Crystal  Symmetry  Case  Method  Remark  E_surf [J/m2]
CaRh2GaGe  P4/nmm  (100) surface, 8.3 Å film  r2SCAN-L  doubtful: it includes the strain energy of another functional's geometry  1.24
Ta2Pt4Ni3 (001) surface  C2/m  7.5 Å film  EAM (force field)  -  2.11
ScIrGa (10-10) surface  P-62m  6.1 Å film  DFT-PBEsol  -  1.79
CaNbRh2 (110) surface  P4/mmm  6.7 Å film  DFT-r2SCAN  -  1.42
B3N2P (100) surface  I-4m2  6.9 Å film  DFT-HSE06  doubtful: it includes the strain energy of another functional's geometry  1.31
Ir3RhAl4 (100) surface  I4/mmm  6.3 Å film  PET-OMAD-S (machine-learned potential)  -  2.09
PtSiS (100) surface  Pca2_1  5.8 Å film  PET-OMAD-S (machine-learned potential)  -  0.72
Ca2Hf3O8 (110) surface  C2/m  5.5 Å film  DFT (LDA)  doubtful: it includes the strain energy of another functional's geometry  1.38